DFT results

DFT-PBE predicts that a (100) slab of monoclinic MgTiO$_3$ (magnesium titanium oxide) (space group C2/m) (d$_{slab}$ = 19.0 Å) has an EA of 4.22 eV.

DFT-PBEsol predicts that hexagonal intermetallic CoZn(11$\bar{2}$0) (space group P$\bar{6}$m2) (d$_{slab}$ = 3.8 Å) has a mean distance to the closest neighbouring atom of 2.363 angstrom, a film thickness measured between the outermost atomic centers of 2.725 angstrom and a minimum interatomic distance of 2.156 angstrom.